Within r2SCAN+rVV10, a neutral vacancy on the O sublattice (VO) in KBaPdTaO6 (space group Pnnm) is found to have a vacancy-induced Δμ_tot of 0.00 μB.

Within HSE06, As9S7 (space group P1) is found to have a calculated direct band gap of 2.44 eV.